Computed values

According to DFT (r2SCAN), Al<sub>3</sub>Ir intermetallic (space group P6<sub>3</sub>/mmc) (remark: not checked against measurements) has a bulk ballistic conductance per unit area along [1-210] at 300 K of 0.235 ×10¹⁵ S/m². At the RPBE on rescaled r2SCAN geometries level, W<sub>2</sub>N (ditungsten nitride) (space group I4<sub>1</sub>/amd) (remark: not checked against measurements) shows a bulk ballistic conductance per unit area along [110] at 300 K of 0.873 ×10¹⁵ S/m². At the PBEsol + non-self-consistent spin-orbit coupling on rescaled r2SCAN geometries level, TaN (tantalum nitride) (space group Fm-3m) (remark: not checked against measurements) shows a bulk ballistic conductance per unit area along [10-1] at 300 K of 1.58 ×10¹⁵ S/m². According to PBEsol on rescaled r2SCAN geometries, Ta2N (space group P-3m1) (remark: not checked against measurements) has a bulk ballistic conductance per unit area along [1-210] at 300 K of 0.692 ×10¹⁵ S/m².